| formula | space group | system | measured | theory | γ_surf [J/m2] |
|---|---|---|---|---|---|
| FeNF2 (40-1) surface | C2/m, no. 12 | outermost layer F, subsurface Fe | - | r2SCAN+U+rVV10 | 0.2 |
| L12 SnPd3 (110) surface | - | outermost layer half a layer of PdSn, subsurface 2 Pd | - | r2SCAN meta-GGA | 1.5 |
| chalcopyrite cadmium tin phosphide (101) surface | I-42d, no. 122 | outermost layer half a layer of P, subsurface Cd, P and Sn | - | r2SCAN+rVV10 | 0.9 |
| NiAs-type aluminium phosphide (10-10) surface | - | outermost layer half a layer of Al, subsurface P | - | r2SCAN meta-GGA | 1.1 |
| Mn3Ba4O10 (010) surface | Cmce, no. 64 | outermost layer BaO, subsurface Mn | - | r2SCAN+U | 0.7 |
| ZrO2 | P42/nmc | (100) surface, ending in ZrO2 over ZrO2 | ZrO2 (tetragonal, P42/nmc): mean surface energy = 0.9 J/m² (powder, nanostructure, surface enthalpy, nanocrystalline, area from XRD crystallite size, oxide melt solution calorimetry) | r2SCAN meta-GGA | 1.4 |
| TiRuRhGa | F-43m | (100) surface, ending in half a plane of RuRh over TiGa | - | r2SCAN meta-GGA | 2.8 |
| RuTmB2 (001) surface | Pnma, no. 62 | outermost layer Ru, subsurface Tm | - | r2SCAN meta-GGA | 2.7 |
| V3Cr3Ga2 | R32 | (10-11) surface, ending in half a plane of Cr over VCrGa | - | r2SCAN meta-GGA | 2.1 |
| orthorhombic yttrium tungstate (100) surface | - | outermost layer O, subsurface O and WO | - | r2SCAN meta-GGA | 0.4 |
| A15 GaNb3 (211) surface | - | outermost layer Nb, subsurface NbGa | - | r2SCAN meta-GGA | 2.0 |
| ZnCN2 (zinc cyanamide) | I-42d, no. 122 | (310) surface plane, outermost layer Zn, subsurface N, half a layer of C2N4, C, Zn, N and Zn | - | r2SCAN meta-GGA | 0.6 |
| wittichenite Cu3BiS3 (001) surface | - | outermost layer Cu, subsurface S | - | r2SCAN meta-GGA | 0.4 |
| ordered NiGe0.75Si0.25 (10-1) surface | P21/m, no. 11 | outermost layer Ge, subsurface Ni | - | r2SCAN meta-GGA | 1.8 |
| Cs3W2Cl9 | P63/mmc | (0001) surface, ending in Cs over 3 Cl | - | r2SCAN+U+rVV10 | 0.2 |
| BaVSi2O7 | I4/m | (103) surface, ending in O over O, O and BaSiO | - | r2SCAN+U | 0.7 |
| PbSnS3 | Pnma | (101) surface, ending in Pb over half a plane of S, S, PbS and Sn | - | r2SCAN+rVV10 | 0.5 |
| Sb4As2Se3 (101) surface | C2/m, no. 12 | outermost layer Sb4As2Se3, subsurface Sb4As2Se3 | - | r2SCAN+rVV10 | 0.3 |
| NiMoP2 (10-10) surface | P63/mmc, no. 194 | outermost layer P, subsurface MoNi | - | r2SCAN meta-GGA | 1.8 |
| CaZn2Ge2 | I4/mmm | (001) surface, ending in half a plane of Ca over Ge | - | r2SCAN meta-GGA | 0.7 |
| Ti2GdO5 (100) surface | Pbam, no. 55 | outermost layer 2 O, subsurface Gd | - | r2SCAN+U | 1.1 |
| IrInBa2O6 (111) surface | Fm-3m, no. 225 | outermost layer half a layer of In, subsurface BaO3 | - | r2SCAN meta-GGA | 1.0 |
| Ca10Bi4O3 | I4/mmm | (101) surface, ending in half a plane of CaO over Ca, CaO and Ca | - | r2SCAN+rVV10 | 0.6 |
| MoZrN2 (101) surface | Pnma, no. 62 | outermost layer Zr, subsurface N | - | r2SCAN meta-GGA | 2.1 |
| Zn2WO4 | C2/c | (110) surface, ending in Zn over O | - | r2SCAN+U | 0.7 |
| DyFeO3 | Pnma | (121) surface, ending in O over 2 O, O and O | - | r2SCAN+U | 1.4 |
| V8O15 | P-1 | (1-10) surface, ending in half a plane of O over half a plane of V, 2 O, V, half a plane of O and O | - | r2SCAN meta-GGA | 0.9 |
| PbTe3 | P4/nmm | (001) surface, ending in 2 Te over Pb | - | r2SCAN+rVV10 | 0.3 |
| LaOS (110) surface | Cmce, no. 64 | outermost layer La, subsurface S | - | r2SCAN meta-GGA | 1.0 |
| GeS2 (germanium(IV) sulfide) | I-42d, no. 122 | (110) surface plane, outermost layer half a layer of Ge, subsurface S | - | r2SCAN meta-GGA | 0.5 |
| CoSc2 (101) surface | I4/mcm, no. 140 | outermost layer Sc, subsurface Co | - | r2SCAN meta-GGA | 1.4 |
| TaNb2B4 | Immm | (001) surface, ending in Nb over B | - | r2SCAN meta-GGA | 3.2 |